First-principles data

r²SCAN+rVV10 gives the reaction GeH4(g) → GeH3* + H* (dissociative adsorption; GeH3 goes to the Al atom and H to the As atom) at two bonded surface atoms (bare Al and bare As) on bare AlAs (110) surface (cell area 1.36 nm²) a post-reaction bond distance R(Ge-Al) of the newly formed bond of 2.46 Å and a post-reaction bond distance R(H-As) of the newly formed bond of 1.56 Å.